Computed values

RbCl2 (I4/mmm), +3% biaxial strain in the (110) plane; r²SCAN; electron effective mass: 1.60 m_0